Computed values

Within LDA (VWN), Ca$_6$AlFeO$_2$ (Fm$\bar{3}$m) (remark: doubtful: it includes the strain energy of another functional's geometry) is found to have a formation energy referenced to the Pm$\bar{3}$m phases of Ca$_3$AlO and Ca$_3$FeO of 15.30 meV atom⁻¹.